First-principles data

Task: estimate the HSE06 hybrid DFT result for BaHfP2 (space group C2/m).
Answer: volume per atom 24.5 Å³ per atom

Task: estimate the r2SCAN meta-GGA result for Mg2TiO4 (magnesium orthotitanate) (space group P-3m1, No. 164).
Answer: lowest Γ-point phonon frequency excluding acoustic modes (imaginary reported as negative) 94.55 cm⁻¹, mean electronic dielectric constant ε_∞ 3.286, long-wavelength index of refraction (isotropic average) 1.813 and birefringence n_∥ − n_⊥ relative to the optic axis 0.063
Measurements on Mg2TiO4 (cubic, Fd-3m) find a refractive index of 1.959 (at 589 nm).